Simulation summary

According to optB88-vdW//rev-vdW-DF2, the reaction AlH2F* → AlH2* + F* on Al-terminated RuAl(100) (remark: the same calculation in rev-vdW-DF2 missed its lab check) has an E$_a$ from the adsorbed reactant of 0.77 eV and a transition-state energy referenced to the vapour-phase reactant of -1.61 eV.